Calculated properties

compound  symmetry  method  remark  ΔH_mix relative to W3Se5Te (Cm) and W3S5Te (Cm) [meV per atom]
W3Se4STe  Cm  vdW-DF  doubtful: it includes the strain energy of another functional's geometry  2.294